ordered Ge1.5Si1.5N4 in P-6, No. 174, at 20 GPa by HSE06@PBE -> theoretical smallest direct gap 5.336 eV
LaCuOS (lanthanum copper oxysulfide) in P4/nmm, No. 129 by PBEsol -> theoretical smallest direct gap 1.562 eV [experimental value: optical gap = 3.14 eV (tetragonal, direct)]
MgCs2H2F2 in I4/mmm, No. 139, +1.5% uniaxial strain along [001] by HSE06@PBE -> theoretical smallest direct gap 4.907 eV
AlInCs2Cl6 in Fm-3m, No. 225 by WC -> theoretical smallest direct gap 3.114 eV